Simulation summary

* Y2NiZn in P4/mmm: SevenNet-0 (machine-learned potential) volume 21.3 Å³/atom
* MoCrAs2P2 in Cm: r2SCAN meta-GGA volume 14.8 Å³/atom
* Ba2IrZn6 in P-3m1: PET-OMat-S (machine-learned potential) (remark: doubtful: it relaxed to a cell whose proportions differ from the given one's by over 8%) volume 24.4 Å³/atom
* Ba2SnSb2 in C2/m: DFT (PBEsol) volume 34.6 Å³/atom
* AgZnVO4 in I-4: r2SCAN meta-GGA volume 15.2 Å³/atom
* DyOCl in P4/nmm: PBEsol+U volume 16.4 Å³/atom
* Mg2CoBr6 in P-31m: r2SCAN+rVV10 volume 25.7 Å³/atom
* Ir2Si in Pnma: MACE-MPA-0 (machine-learned potential) volume 13.6 Å³/atom